DFT results

hybrid DFT (HSE06) run on (101)-oriented tetragonal AlZr4As surface in No. 124, d_slab = 4.2 Å (remark: doubtful: it includes the strain energy of another functional's geometry) finished: surface energy per unit area = 1.79 J m-2